First-principles data

Compound	Space group	System	Method	Result
ScInAl$_{2}$S$_{6}$	#146	Ga substituting for Al (site 1 of 2), 1 in 8	r²SCAN	substitution energy E$_{sub}$ 1.45 eV
HfZrTiSe6	P3m1	Lu substituting for Zr, 1 in 4	PBE+D3(BJ)	DOS within ~0.4 eV of E$_{F}$ 0.241 states/eV per atom